First-principles data

With DFT (LDA), we obtain for neutral Zr on the Ge site (ZrGe) in Ge2SbZr5 [Fmmm, no. 69] (32-site supercell, all Δμ = 0 relative to the elemental phases) (remark: doubtful: it includes the strain energy of another functional's geometry) a formation energy E_f of 2.86 eV.

Calculations on a neutral native Ga interstitial (Ga_i) in As3GaIn5P3 [Pm, no. 6] (24-site supercell, all Δμ = 0 relative to the elemental phases) with vdW-DF-cx (remark: doubtful: it includes the strain energy of another functional's geometry) yield a formation energy E_f of 1.99 eV.

Calculations on a neutral Si vacancy defect (VSi) (4-fold site) in NiRuSi2Ta2 [R3m, no. 160] (24-site supercell, all Δμ = 0 relative to the elemental phases) with DFT-PBEsol yield a formation energy E_f of 4.57 eV.

Calculations on neutral Si on the Mg site (SiMg) in MgNiSi [P4/nmm, no. 129] (48-site supercell, all Δμ = 0 relative to the elemental phases) with DFT-PBEsol (remark: doubtful) yield a formation energy E_f of 0.83 eV.

Calculations on a neutral native Sr interstitial (Sr_i) in Rh4Si3Sr [P4/mmm, no. 123] (32-site supercell, all Δμ = 0 relative to the elemental phases) with r2SCAN+rVV10+SOC (remark: doubtful: it includes the strain energy of another functional's geometry) yield a formation energy E_f of 4.61 eV.

Calculations on a neutral S vacancy defect (VS) (site 1 of 6) in Cd2S6SeZn5 [R3m, no. 160] (42-site supercell, all Δμ = 0 relative to the elemental phases) with hybrid DFT (HSE06) (remark: doubtful: it includes the strain energy of another functional's geometry) yield a formation energy E_f of 3.98 eV.

With PET-OMAD-S (machine-learned potential), we obtain for a neutral Y vacancy defect (VY) (site 1 of 3) in ordered YIn0.2Al0.8 [P4/mmm, no. 123] (40-site supercell, all Δμ = 0 relative to the elemental phases) a formation energy E_f of 1.81 eV.

With PET-OMat-S (machine-learned potential), we obtain for a neutral Hf vacancy defect (VHf) in C2HfTa [R-3m, no. 166] (28-site supercell, all Δμ = 0 relative to the elemental phases) a formation energy E_f of 5.78 eV.

Calculations on a neutral Ir vacancy (next to 8 Ir and 4 Rh) in Ir3Rh2 [I4/mmm] (25-atom cell, Rh-rich) with DFT-PBEsol yield a formation energy E_f of 1.85 eV.

With hybrid DFT (HSE06), we obtain for a neutral Cd-on-Zn antisite (site 2 of 3) in CdZn3Te4 [P1] (32-atom cell, from the pure elements) (remark: doubtful: it includes the strain energy of another functional's geometry) a formation energy E_f of 0.09 eV.

Calculations on a neutral Si vacancy defect (VSi) in Ge10SiSn [P3m1, no. 156] (48-site supercell, all Δμ = 0 relative to the elemental phases) with DFT-PBEsol (remark: doubtful: a label or description may not fit the structure that was computed) yield a formation energy E_f of 1.85 eV.

Calculations on a neutral Ca vacancy defect (VCa) in BiCa2O4 [Fd-3m, no. 227] (56-site supercell, all Δμ = 0 relative to the elemental phases) with DFT (LDA) (remark: doubtful: it includes the strain energy of another functional's geometry) yield a formation energy E_f of 7.25 eV.

Calculations on a neutral interstitial Ar atom (Ar_i) in S2Sc3 [R-3m, no. 166] (35-atom host supercell, Sc-rich regime) with r2SCAN+D3(BJ) yield a formation energy E_f of 3.82 eV.

With DFT (r2SCAN), we obtain for a neutral Zr vacancy defect (VZr) in BTeZr2 [P6_3/mmc, no. 194] (32-site supercell, all Δμ = 0 relative to the elemental phases) a formation energy E_f of 5.29 eV.

Calculations on a neutral Sr vacancy in Cs2SrMgBi2 [P-4m2] (24-atom cell, from the pure elements) with DFT (r2SCAN) yield a formation energy E_f of 3.53 eV.

Calculations on a neutral P vacancy defect (VP) (site 1 of 3) in Ga6P5Sb [Cm, no. 8] (36-site supercell, all Δμ = 0 relative to the elemental phases) with DFT-PBEsol yield a formation energy E_f of 2.65 eV.

With DFT (r2SCAN), we obtain for neutral I on the Br site (IBr) in Br4I2PdRb2 [I4/mmm, no. 139] (36-site supercell, all Δμ = 0 relative to the elemental phases) a formation energy E_f of 0.42 eV.

Calculations on a neutral Ag vacancy defect (VAg) in Ag2IrZn5 [C2/m, no. 12] (32-site supercell, all Δμ = 0 relative to the elemental phases) with DFT (r2SCAN) yield a formation energy E_f of 0.57 eV.

With DFT (r2SCAN), we obtain for a neutral Ge vacancy defect (VGe) in GeIrY [Pnma, no. 62] (24-site supercell, all Δμ = 0 relative to the elemental phases) a formation energy E_f of 2.89 eV.

With DFT (r2SCAN), we obtain for a neutral Ge vacancy defect (VGe) in GePdTi [P-6m2, no. 187] (36-site supercell, all Δμ = 0 relative to the elemental phases) a formation energy E_f of 2.78 eV.

With hybrid DFT (HSE06), we obtain for a neutral Pt vacancy defect (VPt) in Ca2Pt3Zn [R-3m, no. 166] (24-site supercell, all Δμ = 0 relative to the elemental phases) (remark: doubtful: it includes the strain energy of another functional's geometry) a formation energy E_f of 2.69 eV.

With DFT (r2SCAN), we obtain for a neutral C-on-N antisite in Zr2Nb2CN [P4mm] (24-atom cell, from the pure elements) a formation energy E_f of 0.93 eV.

Calculations on neutral Sb on the As site (SbAs) (site 4 of 4) in As4Ga6PSb [Pm, no. 6] (24-site supercell, all Δμ = 0 relative to the elemental phases) with PET-OMat-S+D3(BJ) (machine-learned potential) yield a formation energy E_f of 0.69 eV.

With AM05, we obtain for a neutral F vacancy defect (Va_F) in elpasolite F6NaRb2V (30-site supercell, all Δμ = 0 relative to the elemental phases) (remark: doubtful: it includes the strain energy of another functional's geometry) a formation energy E_f of 5.71 eV.